Computed values

formula & symmetry & system & method & mean atomic volume [Å^3/atom] \\
\hline
Ni₂YGdP₈ & I4/mmm & - & PBE+U & 18.6 \\
Cd₂BaSb₂ & Cmc2₁ & - & PET-OMat-S (machine-learned potential) & 32.6 \\
Co₅Ba₂Si₄ & Cmce & - & DFT (PBE) & 16.7 \\
WMoTi₂CN & Imm2 & +1.5% biaxial strain in the (001) plane & rSCAN & 12.7 \\
AlGaIn₂P₄ & I4̄ & - & PET-MAD-S 1.6 (machine-learned potential) & 22.9 \\
Mg2SSe & R-3m & - & vdW-DF & 20.3 \\
ScGe2SbTe5 & P3m1 & at 1 GPa & rev-vdW-DF2 & 28.5 \\
Al₃Ga₂InP₆ & Cm & - & PET-MAD-S 1.6 (machine-learned potential) & 21.2 \\